First-principles data

Within PET-OMat-S (machine-learned potential), AlGaIn3P5 (space group Cm, no. 8) is found to have a polycrystalline longitudinal elastic wave velocity vl of 5.275 km/s, a transverse sound velocity vt of the polycrystalline aggregate of 2.974 km/s and a Debye temperature ΘD from the average sound velocity of 341.3 K.
Within r²SCAN+D3(BJ), ScGe2 (space group Cmcm, no. 63) is found to have an average volume per atom of 18.0 A^3/atom.
Cd2KCsSPo2 (space group Cm, no. 8) was studied in DFT (r2SCAN), where its average volume per atom equals 37.5 A^3/atom.
Zn2AuLaGe (space group Imm2, no. 44) was studied in DFT (PBEsol), where its lowest optical phonon frequency at Γ (imaginary shown as negative) equals 48.08 cm-1, its electron-phonon coupling constant λ equals 0.402 and its electronic MFP λe (T = 300 K) equals 7.937 nm.